Calculated properties

r²SCAN+U predicts that Rb3TiF6 (space group P-1) has a Bader volume averaged over Rb sites of 26.2 Å³, a Bader volume averaged over Ti sites of 8.0 Å³ and a Bader volume averaged over F sites of 16.8 Å³.
r2SCAN predicts that YIr4In (space group F-43m) has a Bader volume averaged over Y sites of 13.5 Å³, a Bader volume averaged over Ir sites of 18.6 Å³ and a Bader volume averaged over In sites of 16.4 Å³.
r²SCAN+rVV10 predicts that C14H24N6O12S2Zn (space group P-1) has a Bader volume averaged over N sites of 13.3 Å³, a Bader volume averaged over H sites of 4.1 Å³, a Bader volume averaged over Zn sites of 8.9 Å³, a Bader volume averaged over C sites of 7.3 Å³, a Bader volume averaged over O sites of 16.0 Å³ and a Bader volume averaged over S sites of 15.1 Å³.
r²SCAN+U gives Ag2MnO2(PO4) (space group C2/m) a Bader volume averaged over Ag sites of 17.0 Å³, a Bader volume averaged over Mn sites of 6.9 Å³, a Bader volume averaged over P sites of 2.8 Å³ and a Bader volume averaged over O sites of 12.7 Å³.
r2SCAN gives Ti3GeO8 (space group C222) a Bader volume averaged over Ti sites of 6.9 Å³, a Bader volume averaged over Ge sites of 6.2 Å³ and a Bader volume averaged over O sites of 13.4 Å³.
r²SCAN+U predicts that Ba2AlCr2F11 (space group P3_2) has a Bader volume averaged over Ba sites of 23.8 Å³, a Bader volume averaged over Al sites of 3.0 Å³, a Bader volume averaged over Cr sites of 11.1 Å³ and a Bader volume averaged over F sites of 13.8 Å³.
r2SCAN predicts that Bi4Pd6O19 (space group I23) has a Bader volume averaged over Bi sites of 17.1 Å³, a Bader volume averaged over Pd sites of 10.3 Å³ and a Bader volume averaged over O sites of 11.6 Å³.
r2SCAN predicts that Pd12Ag3Au (space group P4/mmm) has a Bader volume averaged over Pd sites of 15.5 Å³, a Bader volume averaged over Ag sites of 14.8 Å³ and a Bader volume averaged over Au sites of 17.1 Å³.
r2SCAN gives half-Heusler MnIrSb a Bader volume averaged over Mn sites of 12.3 Å³, a Bader volume averaged over Ir sites of 23.3 Å³ and a Bader volume averaged over Sb sites of 21.5 Å³.
r2SCAN gives SrAgSi (space group I-4m2) a Bader volume averaged over Sr sites of 20.0 Å³, a Bader volume averaged over Ag sites of 28.4 Å³ and a Bader volume averaged over Si sites of 27.0 Å³.
r²SCAN+rVV10 predicts that Y2In3PaTe6 (space group C2/m) has a Bader volume averaged over Y sites of 17.0 Å³, a Bader volume averaged over In sites of 29.5 Å³, a Bader volume averaged over Pa sites of 24.3 Å³ and a Bader volume averaged over Te sites of 42.6 Å³.
r2SCAN predicts that Mg2Au9Zn3 (space group C222) has a Bader volume averaged over Mg sites of 6.7 Å³, a Bader volume averaged over Au sites of 22.2 Å³ and a Bader volume averaged over Zn sites of 11.4 Å³.
r2SCAN gives Mg8IrAg2 (space group Immm) a Bader volume averaged over Mg sites of 7.5 Å³, a Bader volume averaged over Ir sites of 58.6 Å³ and a Bader volume averaged over Ag sites of 45.6 Å³.
r2SCAN gives Ca5YPd6 (space group Cmmm) a Bader volume averaged over Ca sites of 13.6 Å³, a Bader volume averaged over Y sites of 15.3 Å³ and a Bader volume averaged over Pd sites of 29.2 Å³.
r2SCAN gives Sr2PdZn3 (space group Pmm2) a Bader volume averaged over Sr sites of 20.5 Å³, a Bader volume averaged over Pd sites of 30.2 Å³ and a Bader volume averaged over Zn sites of 25.5 Å³.
r²SCAN+rVV10 gives C12H24MnN6O8 (space group P-1) a Bader volume averaged over N sites of 15.3 Å³, a Bader volume averaged over H sites of 4.5 Å³, a Bader volume averaged over Mn sites of 10.2 Å³, a Bader volume averaged over C sites of 8.7 Å³ and a Bader volume averaged over O sites of 16.9 Å³.
r2SCAN predicts that Ag3As2Se4 (space group C2/c) has a Bader volume averaged over Ag sites of 19.8 Å³, a Bader volume averaged over As sites of 21.3 Å³ and a Bader volume averaged over Se sites of 26.6 Å³.
r2SCAN predicts that NaMg4As3 (space group R-3m) has a Bader volume averaged over Na sites of 10.0 Å³, a Bader volume averaged over Mg sites of 7.2 Å³ and a Bader volume averaged over As sites of 48.7 Å³.
r²SCAN+rVV10 predicts that Fr2LiBiI6 (space group Fm-3m) has a Bader volume averaged over Fr sites of 47.0 Å³, a Bader volume averaged over Li sites of 4.2 Å³, a Bader volume averaged over Bi sites of 23.5 Å³ and a Bader volume averaged over I sites of 51.5 Å³.
r2SCAN predicts that Y3GeOS (space group P2_1/m) has a Bader volume averaged over Y sites of 17.6 Å³, a Bader volume averaged over Ge sites of 39.2 Å³, a Bader volume averaged over O sites of 13.7 Å³ and a Bader volume averaged over S sites of 29.4 Å³.
r²SCAN+rVV10 gives C15H14O4 (space group P-1) a Bader volume averaged over C sites of 10.0 Å³, a Bader volume averaged over H sites of 5.5 Å³ and a Bader volume averaged over O sites of 17.9 Å³.
r2SCAN gives Ba2PtIrN2 (space group Pmmm) a Bader volume averaged over Ba sites of 24.1 Å³, a Bader volume averaged over Pt sites of 25.9 Å³, a Bader volume averaged over Ir sites of 26.2 Å³ and a Bader volume averaged over N sites of 12.4 Å³.
r²SCAN+U gives Tl2Cu3RuF12 (space group C2/m) a Bader volume averaged over Tl sites of 33.9 Å³, a Bader volume averaged over Cu sites of 9.0 Å³, a Bader volume averaged over Ru sites of 10.6 Å³ and a Bader volume averaged over F sites of 14.5 Å³.
r2SCAN gives LiScPd2 (space group P4/mmm) a Bader volume averaged over Li sites of 3.2 Å³, a Bader volume averaged over Sc sites of 10.4 Å³ and a Bader volume averaged over Pd sites of 24.4 Å³.
r2SCAN gives LiBe4P3 (space group R-3m) a Bader volume averaged over Li sites of 3.6 Å³, a Bader volume averaged over Be sites of 2.3 Å³ and a Bader volume averaged over P sites of 31.3 Å³.
r²SCAN+rVV10 predicts that C2H3Cl3 (space group Pnma) has a Bader volume averaged over C sites of 7.9 Å³, a Bader volume averaged over H sites of 6.4 Å³ and a Bader volume averaged over Cl sites of 29.0 Å³.
r2SCAN predicts that Au6In2Sn (space group C2/m) has a Bader volume averaged over Au sites of 21.4 Å³, a Bader volume averaged over In sites of 16.9 Å³ and a Bader volume averaged over Sn sites of 18.1 Å³.
r2SCAN gives TlGd2CuS4 (space group Cmcm) a Bader volume averaged over Tl sites of 28.8 Å³, a Bader volume averaged over Gd sites of 16.7 Å³, a Bader volume averaged over Cu sites of 13.3 Å³ and a Bader volume averaged over S sites of 28.2 Å³.
r2SCAN predicts that TlCaP3O9 (space group P-6c2) has a Bader volume averaged over Tl sites of 31.9 Å³, a Bader volume averaged over Ca sites of 11.9 Å³, a Bader volume averaged over P sites of 2.9 Å³ and a Bader volume averaged over O sites of 17.5 Å³.
r²SCAN+U predicts that AgMgNiCl6 (space group C2/c) has a Bader volume averaged over Ag sites of 17.6 Å³, a Bader volume averaged over Mg sites of 5.5 Å³, a Bader volume averaged over Ni sites of 10.0 Å³ and a Bader volume averaged over Cl sites of 26.8 Å³.
r2SCAN gives Sr2PtCu (space group Amm2) a Bader volume averaged over Sr sites of 21.5 Å³, a Bader volume averaged over Pt sites of 37.2 Å³ and a Bader volume averaged over Cu sites of 28.1 Å³.
r2SCAN predicts that ordered LaPt2As1.5P0.5 (space group P-4m2) has a Bader volume averaged over La sites of 20.9 Å³, a Bader volume averaged over Pt sites of 21.0 Å³, a Bader volume averaged over As sites of 17.3 Å³ and a Bader volume averaged over P sites of 16.3 Å³.